Simulation summary

We ran DFT (r2SCAN) on Hf$_2$ZrGaN [Cmcm] and found that its D$_{calc}$ is 10.65 g/cm³, its decomposition energy (negative if stable) is 5 meV per atom, its cohesive energy (E$_{coh}$) is 6.35 eV/atom and its DOS at E$_F$ is 0.49 per eV per atom.